Simulation summary

With transition-state theory with Eckart tunneling on ωB97M-V//ωB97X-D3(BJ), we obtain for the reaction of Sn(CH3)3(NH2) with NH3 to form Sn(CH3)2(NH2)2 and CH4 in the gas phase (remark: this method missed its lab check on rates) a log10 of the fraction of collisions leading to reaction at 100 °C (high-pressure limit) of -27.0, a log10 of the fraction of collisions leading to reaction at 200 °C (high-pressure limit) of -22.3, a log10 of the fraction of collisions leading to reaction at 300 °C (high-pressure limit) of -19.2 and a log10 of the fraction of collisions leading to reaction at 400 °C (high-pressure limit) of -16.9. Calculations on the gas-phase reaction CH3C(O)OH + SiCl(OSiH3)3 → HCl + Si(OSiH3)3(OC(O)(CH3)) (second reactant: a molecular model of a chloride; surface modeled: silica) with transition-state theory with Eckart tunneling on ωB97M-V//ωB97X-D3(BJ) (remark: not checked against measurements) yield a log10 of the fraction of collisions leading to reaction at 100 °C (high-pressure limit) of -16.5, a log10 of the fraction of collisions leading to reaction at 200 °C (high-pressure limit) of -14.5, a log10 of the fraction of collisions leading to reaction at 300 °C (high-pressure limit) of -13.1 and a log10 of the fraction of collisions leading to reaction at 400 °C (high-pressure limit) of -12.1. Calculations on the gas-phase protolysis SiH(N(CH3)2)3 + PH3 → CH3N(CH3)Si(N(CH3)2)(PH2)N(CH3)CH3 + H2 with transition-state theory with Eckart tunneling on ωB97M-V//ωB97X-D3(BJ) (remark: this method missed its lab check on rates) yield a log10 of the fraction of collisions leading to reaction at 100 °C (high-pressure limit) of -39.8, a log10 of the fraction of collisions leading to reaction at 200 °C (high-pressure limit) of -32.5, a log10 of the fraction of collisions leading to reaction at 300 °C (high-pressure limit) of -27.7 and a log10 of the fraction of collisions leading to reaction at 400 °C (high-pressure limit) of -24.2. Calculations on the gas-phase ligand exchange Ir(hfac)(CO)2 + AlCl3 → IrCl(CO)2 + Al(hfac)Cl2 (hfac: hexafluoroacetylacetonate) with transition-state theory with Eckart tunneling on ωB97M-V//ωB97X-D3(BJ) (remark: not checked against measurements; overstated, as the saddle lies below the reactants) yield a log10 of the fraction of collisions leading to reaction at 100 °C (high-pressure limit) of 0.0, a log10 of the fraction of collisions leading to reaction at 200 °C (high-pressure limit) of -0.5, a log10 of the fraction of collisions leading to reaction at 300 °C (high-pressure limit) of -1.5 and a log10 of the fraction of collisions leading to reaction at 400 °C (high-pressure limit) of -2.3. Calculations on the gas-phase oxygen transfer Mo(EtCp)2 + N2O → MoO(EtCp)2 + N2 with transition-state theory with Eckart tunneling on ωB97M-V//ωB97X-D3(BJ) (remark: this method missed its lab check on rates; in ωB97M-V at 300 °C it's limited by collisions, so only an upper bound; needs a change of spin, so may be far slower; another path, which needs no crossing of spins, may set the rate; overstated, as the saddle lies below the reactants; a far lower saddle may exist) yield a base-10 logarithm of the high-pressure-limit probability of reaction per collision on the singlet potential energy surface at 100 °C of 0.0, a base-10 logarithm of the high-pressure-limit probability of reaction per collision on the singlet potential energy surface at 200 °C of 0.0, a base-10 logarithm of the high-pressure-limit probability of reaction per collision on the singlet potential energy surface at 300 °C of -0.1 and a base-10 logarithm of the high-pressure-limit probability of reaction per collision on the singlet potential energy surface at 400 °C of -0.3. Calculations on the gas-phase oxidative addition Ir(Me-amd)(CO) + H2O → IrH(Me-amd)(OH)(CO) (Me-amd: N,N'-dimethylacetamidinate) with transition-state theory with Eckart tunneling on ωB97M-V//ωB97X-D3(BJ) (remark: this method missed its lab check on rates; overstated, as the saddle lies below the reactants; may be far slower at low pressure) yield a log10 of the fraction of collisions leading to reaction at 100 °C (high-pressure limit) of -0.8, a log10 of the fraction of collisions leading to reaction at 200 °C (high-pressure limit) of -1.6, a log10 of the fraction of collisions leading to reaction at 300 °C (high-pressure limit) of -2.1 and a log10 of the fraction of collisions leading to reaction at 400 °C (high-pressure limit) of -2.5. With transition-state theory with Eckart tunneling on ωB97M-V//ωB97X-D3(BJ), we obtain for the protolytic ligand exchange Co(acac)2 + HI → Co(acac)I + Hacac in the gas phase (Hacac: acetylacetone (enol), acac: acetylacetonate) (remark: this method missed its lab check on rates; overstated, as the saddle lies below the reactants) a log10 of the fraction of collisions leading to reaction at 100 °C (high-pressure limit) of -3.3, a log10 of the fraction of collisions leading to reaction at 200 °C (high-pressure limit) of -3.4, a log10 of the fraction of collisions leading to reaction at 300 °C (high-pressure limit) of -3.5 and a log10 of the fraction of collisions leading to reaction at 400 °C (high-pressure limit) of -3.6. Calculations on the protonolysis reaction MoBr4 + (CH3)3CNH2 → Mo((CH3)3CNH)Br3 + HBr in the gas phase with transition-state theory with Eckart tunneling on ωB97M-V//ωB97X-D3(BJ) (remark: this method missed its lab check on rates) yield a log10 of the fraction of collisions leading to reaction at 100 °C (high-pressure limit) of -10.8, a log10 of the fraction of collisions leading to reaction at 200 °C (high-pressure limit) of -9.7, a log10 of the fraction of collisions leading to reaction at 300 °C (high-pressure limit) of -8.9 and a log10 of the fraction of collisions leading to reaction at 400 °C (high-pressure limit) of -8.4. With transition-state theory with Eckart tunneling on ωB97M-V//ωB97X-D3(BJ), we obtain for the gas-phase oxidative addition Rh(hfac)(CO)2 + N2H4 → Rh(hfac)(NH2)2(CO)2 (hfac: hexafluoroacetylacetonate) (remark: this method missed its lab check on rates; spin-contaminated; may be far slower at low pressure) a log10 of the fraction of collisions leading to reaction at 100 °C (high-pressure limit) of -32.9, a log10 of the fraction of collisions leading to reaction at 200 °C (high-pressure limit) of -27.1, a log10 of the fraction of collisions leading to reaction at 300 °C (high-pressure limit) of -23.2 and a log10 of the fraction of collisions leading to reaction at 400 °C (high-pressure limit) of -20.4. Calculations on the gas-phase ligand exchange SiH2Cl2 + SiH4 → SiH3Cl + SiH3Cl with transition-state theory with Eckart tunneling on ωB97M-V//ωB97X-D3(BJ) (remark: not checked against measurements) yield a log10 of the fraction of collisions leading to reaction at 100 °C (high-pressure limit) of -28.3, a log10 of the fraction of collisions leading to reaction at 200 °C (high-pressure limit) of -23.0, a log10 of the fraction of collisions leading to reaction at 300 °C (high-pressure limit) of -19.6 and a log10 of the fraction of collisions leading to reaction at 400 °C (high-pressure limit) of -17.1. With transition-state theory with Eckart tunneling on ωB97M-V//ωB97X-D3(BJ), we obtain for the gas-phase ligand exchange GeH3Cl + BH3 → GeH4 + BH2Cl (remark: not checked against measurements) a log10 of the fraction of collisions leading to reaction at 100 °C (high-pressure limit) of -9.8, a log10 of the fraction of collisions leading to reaction at 200 °C (high-pressure limit) of -8.5, a log10 of the fraction of collisions leading to reaction at 300 °C (high-pressure limit) of -7.6 and a log10 of the fraction of collisions leading to reaction at 400 °C (high-pressure limit) of -7.0. Calculations on gas-phase ligand exchange between NbBr5 and Al(N(CH3)2)3 to form Nb(N(CH3)2)Br4 and Al(N(CH3)2)2Br with transition-state theory with Eckart tunneling on ωB97M-V//ωB97X-D3(BJ) (remark: not checked against measurements; in ωB97M-V at 300 °C it's limited by collisions, so only an upper bound; overstated, as the saddle lies below the reactants) yield a log10 of the fraction of collisions leading to reaction at 100 °C (high-pressure limit) of 0.0, a log10 of the fraction of collisions leading to reaction at 200 °C (high-pressure limit) of 0.0, a log10 of the fraction of collisions leading to reaction at 300 °C (high-pressure limit) of 0.0 and a log10 of the fraction of collisions leading to reaction at 400 °C (high-pressure limit) of -0.1. With transition-state theory with Eckart tunneling on ωB97M-V//ωB97X-D3(BJ), we obtain for the gas-phase abstraction Co(tmeda)Cl2 + NH2 → Co(CH3N(CH3)CH2CHN(CH3)CH3)Cl2 + NH3 (tmeda: tetramethylethylenediamine) (remark: not checked against measurements; spin-contaminated) a log10 of the fraction of collisions leading to reaction at 100 °C (high-pressure limit) of -5.3, a log10 of the fraction of collisions leading to reaction at 200 °C (high-pressure limit) of -5.2, a log10 of the fraction of collisions leading to reaction at 300 °C (high-pressure limit) of -5.1 and a log10 of the fraction of collisions leading to reaction at 400 °C (high-pressure limit) of -5.0. With transition-state theory with Eckart tunneling on ωB97M-V//ωB97X-D3(BJ), we obtain for the gas-phase addition MoOCl3 + N2H4 → Mo(NH2NH)(OH)Cl3 (remark: not checked against measurements; may be far slower at low pressure; the pair may be trapped as a complex) a log10 of the fraction of collisions leading to reaction at 100 °C (high-pressure limit) of -12.5, a log10 of the fraction of collisions leading to reaction at 200 °C (high-pressure limit) of -11.4, a log10 of the fraction of collisions leading to reaction at 300 °C (high-pressure limit) of -10.6 and a log10 of the fraction of collisions leading to reaction at 400 °C (high-pressure limit) of -9.9. With transition-state theory with Eckart tunneling on ωB97M-V//ωB97X-D3(BJ), we obtain for the gas-phase reaction MoO2(acac)2 + C6H5OH → MoO(OC6H5)(acac)2(OH) (second reactant: a molecular model of a phenolic hydroxyl; surface modeled: an oxidised carbon mask, or a resist; acac: acetylacetonate) (remark: not checked against measurements) a log10 of the fraction of collisions leading to reaction at 100 °C (high-pressure limit) of -19.3, a log10 of the fraction of collisions leading to reaction at 200 °C (high-pressure limit) of -16.9, a log10 of the fraction of collisions leading to reaction at 300 °C (high-pressure limit) of -15.3 and a log10 of the fraction of collisions leading to reaction at 400 °C (high-pressure limit) of -14.2. Calculations on the gas-phase ligand exchange Ti(N(CH3)2)3Cp + SiH2Cl2 → Ti(N(CH3)2)2CpCl + SiH2ClN(CH3)2 with transition-state theory with Eckart tunneling on ωB97M-V//ωB97X-D3(BJ) (remark: not checked against measurements) yield a log10 of the fraction of collisions leading to reaction at 100 °C (high-pressure limit) of -11.7, a log10 of the fraction of collisions leading to reaction at 200 °C (high-pressure limit) of -11.0, a log10 of the fraction of collisions leading to reaction at 300 °C (high-pressure limit) of -10.5 and a log10 of the fraction of collisions leading to reaction at 400 °C (high-pressure limit) of -10.1.